According to LDA on rescaled PBEsol geometries, the Co impurity on the (0001) surface of Ru [P63/mmc] (Co substituting for a step-edge Ru atom at the close-packed A step (square microfacet), one per 8.1 Å of step, unreconstructed vicinal (01-19) surface, alternating A and B steps, mean terrace width 10.5 Å) has a magnetic moment of Co of 0.8 μB. At the GGA-PBEsol level, the Co impurity on the (111) surface of Ir [Fm-3m] (Co substituting for a mid-terrace surface Ir atom on unreconstructed vicinal (332), close-packed B-type steps (triangular microfacet), terrace width 12.5 Å, one Co per 8.1 Å of step) shows a magnetic moment of Co of 1.5 μB. According to RPBE on rescaled PBEsol geometries, the Co impurity on the (111) surface of Cu [Fm-3m] (Co_Cu substitution in the A-step edge row, unreconstructed (557) vicinal with 12.4 Å wide terraces, 1 Co per 7.6 Å of step) has a magnetic moment of Co of 1.8 μB. At the RPBE on r2SCAN geometries level, Co substituting for Al in OsAl [Pm-3m] shows a magnetic moment of Co of 0.93 μB.